First-principles data

Compound & Space group & Method & Result \\
\hline
La2NiPtSi4 & Amm2 & r2SCAN meta-GGA & closest Ni–Si contact distance 2.39 Å; closest Pt–Si contact distance 2.39 Å; first-neighbor distance r(Si–Si) 2.43 Å; closest La–Si contact distance 3.19 Å \\
KSnSe3 & P-1 & r2SCAN+rVV10 & first-neighbor distance r(Se–Se) 2.40 Å; closest Sn–Se contact distance 2.53 Å; closest K–Se contact distance 3.32 Å \\
C5H5ClN2 & P21/c, no. 14 & r2SCAN+rVV10 & closest H–N contact distance 1.01 Å; closest C–H contact distance 1.08 Å; closest C–N contact distance 1.34 Å; first-neighbor distance r(C–C) 1.37 Å; closest C–Cl contact distance 1.74 Å \\
Ag2CdZnF8 & P-1, no. 2 & r2SCAN meta-GGA & closest Zn–F contact distance 1.97 Å; closest Ag–F contact distance 2.08 Å; closest Cd–F contact distance 2.17 Å \\
Ba2CeUO6 & I4/m, no. 87 & r2SCAN+U & closest U–O contact distance 2.16 Å; closest Ce–O contact distance 2.35 Å; closest Ba–O contact distance 2.79 Å \\
Ba3Zn2Ga4 & P-6m2, no. 187 & r2SCAN meta-GGA & first-neighbor distance r(Ga–Ga) 2.54 Å; closest Zn–Ga contact distance 2.54 Å; first-neighbor distance r(Zn–Zn) 2.54 Å; closest Ba–Ga contact distance 3.60 Å; closest Ba–Zn contact distance 3.60 Å \\
Ba6Sr2RhAu & Fm-3m, no. 225 & r2SCAN meta-GGA & closest Ba–Rh contact distance 3.08 Å; closest Ba–Au contact distance 3.32 Å; closest Ba–Sr contact distance 4.52 Å \\
La6P5Te & C2/m, no. 12 & r2SCAN+rVV10 & closest La–P contact distance 2.92 Å; closest La–Te contact distance 3.19 Å \\
La2ScP3 & P-3m1, no. 164 & r2SCAN meta-GGA & closest Sc–P contact distance 2.78 Å; closest La–P contact distance 2.98 Å \\
Ca5Sn2P6 & Pbam, no. 55 & r2SCAN meta-GGA & closest Sn–P contact distance 2.48 Å; closest Ca–P contact distance 2.88 Å \\
Cu2GaCl6 & P-1, no. 2 & r2SCAN+rVV10 & closest Cu–Cl contact distance 2.17 Å; closest Ga–Cl contact distance 2.18 Å \\
In2GePo & I-42d, no. 122 & r2SCAN+rVV10 & closest In–Ge contact distance 2.61 Å; closest In–Po contact distance 3.00 Å \\